crystal & space group & case & method & remark & result \\
\hline
Ce$_{2}$GdMn$_{6}$Si$_{6}$ & Fmmm, no. 69 & - & optPBE-vdW & - & near-Fermi-level density of states (DOS, window half-width ≈ 0.4 eV) 1.282 states/eV per atom; near-E$_{F}$ spin polarization 2.21 %; maximum local spin moment 6.766 μ_B \\
AgBa$_{2}$Ge$_{3}$Zn$_{4}$ & P$\bar{4}$m2, no. 115 & - & HISS & - & near-Fermi-level density of states (DOS, window half-width ≈ 0.4 eV) 0.266 states/eV per atom \\
delta-MoN & P6$_{3}$mc, no. 186 & Mn substituting for Mo ($\mathrm{Mn_{Mo}}$) (site 1 of 2), 1 out of 16 & rMS-RPBEl & - & near-Fermi-level density of states (DOS, window half-width ≈ 0.4 eV) 0.390 states/eV per atom \\
AuGa$_{3}$Sc$_{4}$ & P4/mmm, no. 123 & neutral Au antisite on the Ga site ($\mathrm{Au_{Ga}}$) (site 2 of 2), 32-atom simulation cell & DFT (r2SCAN) & - & near-Fermi-level density of states (DOS, window half-width ≈ 0.4 eV) 0.584 states/eV per atom \\
Al$_{3}$PtTaTi & P6$_{3}$mc, no. 186 & - & DFT (PBEsol) & - & near-Fermi-level density of states (DOS, window half-width ≈ 0.4 eV) 0.688 states/eV per atom; E$_{mix}$ (ref. Ta$_{2}$PtAl$_{3}$ and Ti$_{2}$PtAl$_{3}$, both P63/mmc) 15.25 meV atom⁻¹ \\
IrSnZr & P$\bar{6}$2c, no. 190 & Mn substituting for Ir ($\mathrm{Mn_{Ir}}$) (10-fold site), 1 out of 12 & DFT (r2SCAN) & - & near-Fermi-level density of states (DOS, window half-width ≈ 0.4 eV) 0.389 states/eV per atom \\
B2 CoTi & Pm$\bar{3}$m, no. 221 & Cr substituting for Ti ($\mathrm{Cr_{Ti}}$), 1 out of 16 & r²SCAN+rVV10 & - & near-Fermi-level density of states (DOS, window half-width ≈ 0.4 eV) 0.573 states/eV per atom; near-E$_{F}$ spin polarization 63.98 %; net μ$_{spin}$ per cell 16.56 μ_B; maximum local spin moment 2.904 μ_B \\
ScFeSi & P4/nmm & Os substituting for Fe, 1 in 8 & DFT (PBEsol) & - & near-Fermi-level density of states (DOS, window half-width ≈ 0.4 eV) 0.861 states/eV per atom \\
Co$_{3}$Ti$_{5}$ & P4/mmm, no. 123 & Mo substituting for Ti ($\mathrm{Mo_{Ti}}$) (site 1 of 3), 1 out of 20 & DFT (PBEsol) & - & near-Fermi-level density of states (DOS, window half-width ≈ 0.4 eV) 1.047 states/eV per atom; near-E$_{F}$ spin polarization 4.54 %; net μ$_{spin}$ per cell 6.226 μ_B; maximum local spin moment 0.636 μ_B \\
ordered TiV$_{4}$Ge$_{0.5}$Si$_{2.5}$ & P1, no. 1 & neutral Ti-site vacancy ($\mathrm{v_{Ti}}$), 32-atom simulation cell & r²SCAN+SOC & - & near-Fermi-level density of states (DOS, window half-width ≈ 0.4 eV) 0.722 states/eV per atom \\
Ga$_{4}$PtRh$_{3}$Sr$_{2}$ & P$\bar{4}$m2, no. 115 & neutral Rh-site vacancy ($\mathrm{V_{Rh}}$) (5-fold site), 30-atom simulation cell & DFT (PBEsol) & - & near-Fermi-level density of states (DOS, window half-width ≈ 0.4 eV) 0.449 states/eV per atom \\
HfLaRh$_{2}$ & P4/mmm, no. 123 & - & DFT (PBEsol) & - & near-Fermi-level density of states (DOS, window half-width ≈ 0.4 eV) 0.799 states/eV per atom \\
Zr2SeS & Imma & - & DFT-LDA & - & near-Fermi-level density of states (DOS, window half-width ≈ 0.4 eV) 0.651 states/eV per atom \\
AgAl$_{6}$Cu & Fm$\bar{3}$m, no. 225 & Mn substituting for Cu ($\mathrm{Mn_{Cu}}$), 1 out of 4 & N12 & - & near-Fermi-level density of states (DOS, window half-width ≈ 0.4 eV) 0.409 states/eV per atom; net μ$_{spin}$ per cell 2.423 μ_B; maximum local spin moment 2.349 μ_B \\
CoMgRuTa & F$\bar{4}$3m, no. 216 & Ir substituting for Co ($\mathrm{Ir_{Co}}$), 1 out of 8 & DFT-LDA & - & near-Fermi-level density of states (DOS, window half-width ≈ 0.4 eV) 0.330 states/eV per atom \\
Hf$_{3}$S$_{4}$SeTe & Cm, no. 8 & - & rVV10 & doubtful: the average over energy may be far from the value at the Fermi level itself, and can even change the other way & near-Fermi-level density of states (DOS, window half-width ≈ 0.4 eV) 0.137 states/eV per atom \\
Au3In3S3Te2Se & Cm & - & DFT (PBEsol) & - & near-Fermi-level density of states (DOS, window half-width ≈ 0.4 eV) 0.310 states/eV per atom; maximum zone-centre vibrational frequency of the computational cell 216.7 cm⁻¹; E$_{mix}$ (ref. AuInSTe and AuInSSe, both R3m) 2.942 meV atom⁻¹ \\
InLaY$_{2}$ & I$\bar{4}$m2, no. 119 & neutral In-site vacancy ($\mathrm{V_{In}}$), 36-atom simulation cell & vdW-DF3-opt1 & - & near-Fermi-level density of states (DOS, window half-width ≈ 0.4 eV) 1.268 states/eV per atom \\
FeNi$_{5}$Pt$_{2}$ & Cmmm, no. 65 & neutral Ni-site vacancy ($\mathrm{V_{Ni}}$) (site 3 of 3), 32-atom simulation cell & DFT (r2SCAN) & - & near-Fermi-level density of states (DOS, window half-width ≈ 0.4 eV) 0.851 states/eV per atom; near-E$_{F}$ spin polarization -61.62 %; net μ$_{spin}$ per cell 30.24 μ_B; maximum local spin moment 3.270 μ_B \\
Mg$_{3}$TiZn$_{8}$ & P3m1, no. 156 & - & hybrid DFT (HSE06) & - & near-Fermi-level density of states (DOS, window half-width ≈ 0.4 eV) 0.346 states/eV per atom \\
Mn5Co6Si & Immm & neutral Si-on-Mn antisite (site 1 of 3), 24-atom cell & DFT (PBEsol) & - & near-Fermi-level density of states (DOS, window half-width ≈ 0.4 eV) 0.579 states/eV per atom; near-E$_{F}$ spin polarization 71.22 %; net μ$_{spin}$ per cell 38.81 μ_B; maximum local spin moment 2.930 μ_B \\
W3MoSi8 & P4/mmm & neutral Si vacancy (site 3 of 4), 48-atom cell & BEEF-vdW & - & near-Fermi-level density of states (DOS, window half-width ≈ 0.4 eV) 0.244 states/eV per atom \\
As$_{3}$Cu$_{2}$OU$_{2}$ & P4/nmm, no. 129 & - & DFT (r2SCAN) & - & near-Fermi-level density of states (DOS, window half-width ≈ 0.4 eV) 0.581 states/eV per atom; near-E$_{F}$ spin polarization 81.07 %; maximum local spin moment 2.262 μ_B \\
V2MnSn3Si3 & C2 & - & BEEF-vdW & - & near-Fermi-level density of states (DOS, window half-width ≈ 0.4 eV) 0.505 states/eV per atom; near-E$_{F}$ spin polarization -20.81 %; maximum local spin moment 1.677 μ_B \\